Computed values

Crystal; System; Theory; Remark; Distance from the F solute to the nearest Ti atom [angstrom]; Distance from the F solute to the nearest N atom [angstrom]; Bader partial charge of the F impurity atom [e]; Hirshfeld-partitioned magnetic moment of solute F [μ_B]; Volume of the Voronoi polyhedron around the F solute [Å^3]
interstitial F at the coincidence interface of C54 TiSi2(001) with N-terminated wurtzite AlN(000-1); most stable site, solute coverage 1 atom/0.79 nm², coincidence of 4:9 surface cells, twist angle 0.1°, in-plane strain in AlN of 2.5% and 1.9%, axes ordered a < b < c; r2SCAN meta-GGA; an idealized interface, with no sites tried inside the AlN; 2.04; 2.72; -0.81; 0.00; 13.5